Simulation summary

an isolated gold adatom on the (0001) surface of ruthenium subjected to 3% tensile biaxial strain was studied in RPBE (remark: not checked against measurements), where its adatom migration barrier for hopping in the most favorable direction equals 0.097 eV.
B in an interstitial position in dipalladium silicide (space group P-62m, No. 189) (most favorable position, B surrounded by 2 Si and 3 Pd atoms) was studied in r²SCAN, where its nearest B–Si separation equals 2.10 Å, its nearest B–Pd separation equals 2.15 Å and its shortest distance from B to any Si site of the undistorted host lattice equals 1.75 Å.
Y substituting for Zr neighboring F substituting for O in ordered Hf0.5Zr0.5O2 (space group Pc, No. 7) (polar orthorhombic phase, Hf and Zr in alternate (001) planes, charge -1, spin 1/2, on the O site with 1 Hf and 2 Zr at a mean 2.11 Å, about C1 symmetry, nucleus: Hf with 7 O at 2.06 to 2.23 Å, 3.39 Å from the atom with the most spin) was studied in HSE06 (remark: this charge is never the stable one), where its Voronoi spin population of the atom equals 0.018 electrons, its local s-channel spin population (PAW-sphere projection) equals 0.001 electrons and its d-orbital spin population in the atom's PAW sphere equals 0.018 electrons.
C on O's site next to Y on Zr's site in monoclinic ZrO2 (space group P21/c) (charge 0, at a 3-fold site of O, C1 symmetry, local vibrational mode: the only one, mainly a stretch of O-C) was studied in r²SCAN (remark: its lab check passed, but had no case like this), where its harmonic vibrational frequency shift on substituting ¹³C for the defect's ¹²C equals -23.0 cm^-1 and its change in harmonic vibrational frequency on ¹⁸O labelling of one ¹⁶O lying 1.45 Å from the C of the defect equals -14.5 cm^-1.
Mn/Al(111) (single adatom, B step, triangular microfacet) was studied in r2SCAN+rVV10 (remark: this method missed its lab check on barriers; the adatom is metastable, as it's lower once it enters or rearranges the surface; it may sink or react before it hops), where its hop barrier on the terrace at the top of the step equals 0.071 eV, its edge-diffusion activation barrier at the lower step edge (hop mechanism) equals 0.445 eV, its descent saddle-point energy for the hop mechanism, relative to the upper-edge adsorption site equals 0.269 eV, its Schwoebel barrier for hopping over the step edge (descent saddle less terrace saddle) equals 0.261 eV, its E_a for step descent by exchange (initial state at the upper step edge) equals 0.011 eV and its excess energy of the exchange-descent transition state over the terrace-diffusion transition state equals 0.003 eV.
An In atom (bonded to 6 O; 3.94 Å from the defect) at an O vacancy holding two H (charge +2; as one H on metal and a hydroxyl; the missing O was bonded to 2 In and 2 Ga; nearest metals Ga at 1.9 Å, In at 2.2 Å, In at 2.3 Å, Ga at 3.3 Å and Ga at 3.5 Å) in amorphous In-Ga-O with In:Ga = 2:1 was studied in HSE06 on r2SCAN geometries (remark: such values missed their lab check, which had only other elements; a learned potential made the glass), where its ¹¹⁵In quadrupolar coupling constant C_Q equals 317 MHz.
Within r²SCAN, wurtzite AlN with Li on 12.5% of the cation sites and Ta on 12.5% of the cation sites (stress-free, one quasi-random Al36Li6Ta6N48 cell, uniform polarization reversal through the layered hexagonal structure) (remark: not checked against measurements) is found to have a ΔE_sw (switching barrier) of 84.8 meV per formula unit, a ΔE(reversed − initial), same dopant site occupancy of -41.7 meV per formula unit and a P_sp (half the switching charge along c) of 110.6 μC/cm2.
polar orthorhombic (Pca21) ZrO2 with Nd on 6.25% of the cation sites and compensating vacancies on 1.56% of the O sites ((001) film at 0% biaxial strain, one quasi-random Zr30Nd2O63 cell, uniform polarization reversal with the polar and spacer layers swapping roles) was studied in r2SCAN+rVV10 (remark: this method missed its lab check; real films switch at far lower fields), where its intrinsic E_c from the steepest slope of the path (forward) equals 8.1 MV/cm and its intrinsic E_c from the steepest slope of the path (backward) equals 3.1 MV/cm.
the gas-phase CuI···SiH2Cl2 adduct formed prior to ligand exchange to CuH and SiHCl2I (spin-zero state) was studied in ωB97X-D3(BJ), where its relative entropy at 298 K and 1 bar (vs. separated reactants) equals -136.2 J/(mol K), its r(Cu–Cl) for the extra bond linking the two reactants equals 2.24 Å, its bond order (Mayer) of the additional Cu···Cl bonding interaction between the reactants equals 0.48 and its Hirshfeld group charge Q of the atoms originating from the first reactant equals -0.15 e.
a bilayer of BiTeI (I-Bi-Te from the bottom) on BiTeI (Te-Bi-I from the bottom) sliding from AbC AcB to AbC BaC stacking (site letters run upward through the stack, cations lowercase and anions uppercase) was studied in LDA (remark: the same calculation in r2SCAN+rVV10 missed its lab check), where its shear domain wall width (Frenkel-Kontorova model) equals 2.90 nm.
Within HSE06 on r2SCAN geometries, a Ga atom (bonded to 4 O; 3.86 Å from the defect) at interstitial H (charge -1; as a hydroxyl; nearest metals Ga at 2.5 Å, Ga at 2.5 Å, Ga at 2.7 Å, Ga at 2.9 Å and Ga at 3.1 Å) in glassy Ga2O3 (remark: such values missed their lab check; a learned potential made the glass; metals trap two of the electrons; the sign means little, as η is near 1) is found to have a C_Q(⁷¹Ga) of -16.3 MHz.
the reaction AlH2(iPr-amd)* → AlH(iPr-amd)* + H* on Al-terminated Ni2Al3(10-11) (iPr-amd: N,N'-diisopropylacetamidinate) was studied in rev-vdW-DF2, where its TS Al···H distance (bond cleavage) equals 2.36 Å, its magnitude of the TS imaginary frequency with the slab atoms held fixed equals 25 cm^-1, its net adsorbate charge at the transition state from Bader analysis equals -1.19 e and its zero-point vibrational energy correction to the forward reaction barrier equals -0.02 eV.